RbCaSb(100) slab (P4/nmm), 13.3 Å slab
functional: hybrid DFT (HSE06)
computed smallest direct gap: 1.609 eV

Cs2SrZn2S4 (C2/m), (010) surface, 8.1 Å film
functional: HISS
computed smallest direct gap: 2.900 eV

In2Ga2P3As (P3m1)
functional: mBEEF
computed smallest direct gap: 0.632 eV

RbCl3(100) slab (P-1), 16.5 Å slab
functional: DFT (r2SCAN)
computed smallest direct gap: 2.561 eV